{"compound": "NpNi2Si2", "space_group": "I4/mmm, #139", "method": "rMS-RPBEl", "remark": "doubtful: the average over energy may be far from the value at the Fermi level itself, and can even change the other way", "DOS near EF (about ±0.4 eV) [states/eV per atom]": 1.607}
{"compound": "Pb2Hg2SSe3", "space_group": "P3m1, #156", "method": "PET-OMAD-S (machine-learned potential)", "remark": "without LO-TO splitting", "highest Γ-point phonon frequency [1/cm]": 187}
{"compound": "Sc2GeO4", "space_group": "Fd-3m, #227", "method": "HSE06+BSE", "n_BSE(589 nm)": 2.484}
{"compound": "PbCd2ZnSe4", "space_group": "P1", "method": "HSE06", "formation energy per atom [eV/atom]": -0.7}
{"compound": "Cu2MnGeS4", "space_group": "I-42m, #121", "method": "WC", "magnetic moment per atom [μ_B/atom]": 0.6}
{"compound": "TlIBr6", "space_group": "R-3m, #166", "method": "SevenNet-l3i5 (machine-learned potential)", "formation energy per atom [eV/atom]": -0.2}
{"compound": "HfTa", "space_group": "Pm-3m", "method": "LDA", "DOS near EF (about ±0.2 eV) [states/eV per atom]": 1.740, "⟨vF⟩ [10⁵ m/s]": 4.606}
{"compound": "CaIn2GeO6", "space_group": "R3", "system": "R3 order with 60% unlike pairs", "method": "r2SCAN", "remark": "doubtful", "hole effective mass (harmonic mean over directions) [m0]": 3.721}
{"compound": "t-HfO2", "system": "-1.6% [110] uniaxial strain", "method": "GLLB-SC", "CBM effective mass [m0]": 0.98}
{"compound": "Zn4S2SeTe", "space_group": "Pm, #6", "method": "PBEsol", "CBM effective mass [m0]": 0.14}
{"compound": "S", "space_group": "P2_1/c, #14", "system": "+2% (010) biaxial strain, out-of-plane dimension fixed", "method": "GW (G0W0@PBEsol)", "calculated direct band gap [eV]": 3.668}
{"compound": "Zr6InBi", "space_group": "Pm-3", "method": "r2SCAN", "DOS near EF (about ±0.2 eV) [states/eV per atom]": 1.280, "polycrystalline shear modulus in the Voigt-Reuss-Hill approximation [GPa]": 37.31, "polycrystalline Young's modulus (Hill) [GPa]": 99.74, "C11 [GPa]": 186.0, "C12 [GPa]": 59.68, "C44 [GPa]": 25.84}
{"compound": "ZnMgSe2", "space_group": "Pmc2_1, #26", "method": "PBEsol", "total (electronic + ionic) dielectric constant": 9}
{"compound": "HfCoSn", "space_group": "P-62m, #189", "method": "r2SCAN", "remark": "doubtful: the average over energy may be far from the value at the Fermi level itself, and can even change the other way", "DOS near EF (about ±0.2 eV) [states/eV per atom]": 0.286}
{"compound": "K3AsP2", "space_group": "C2/c, #15", "method": "LDA", "CBM effective mass [m0]": 2.02}
{"compound": "Zn4Be3Se3Te4", "space_group": "R3m, #160", "method": "PBEsol", "formation energy per atom [eV/atom]": -0.5}
{"compound": "C10H10Cl2CdN6O2", "space_group": "P-1, #2", "method": "rVV10", "remark": "doubtful", "CBM effective mass [m0]": 4.16}
{"compound": "NiAuAgIn2", "space_group": "P3m1", "method": "WC", "remark": "doubtful: it includes the strain energy of another functional's geometry", "formation energy per atom [eV/atom]": -0.1}
{"compound": "KYbS2", "space_group": "P6_3/mmc, #194", "method": "DD-PBE0", "remark": "4f levels left out", "calculated direct band gap [eV]": 4.532}
{"compound": "Ir6Ge2Si", "space_group": "P-62m, #189", "method": "r2SCAN", "volume [A^3/atom]": 14}
{"compound": "Mn2C", "space_group": "Pnnm", "method": "PBEsol", "volume [A^3/atom]": 9}
{"compound": "Bi2SbGaTe6", "space_group": "R3m, #160", "method": "r²SCAN+D3(BJ)", "DOS near EF (about ±0.2 eV) [states/eV per atom]": 0.092}
{"compound": "Au2AlGaO4", "space_group": "R-3m", "method": "PBEsol", "formation energy per atom [eV/atom]": -1.6}
{"compound": "GeSnSSe3", "space_group": "Cm", "method": "rev-vdW-DF2", "formation energy per atom [eV/atom]": -0.2}